DFT results

crystal  case  method  minimum adsorbate–surface Si–Rh distance [angstrom]  shortest bond between an Si atom of the adsorbate and an Si atom of the surface [angstrom]
atomic Si adsorbed on Rh(211) precovered with 4.5 Si per nm²  1.78 nm² cell  rev-vdW-DF2  2.43  2.69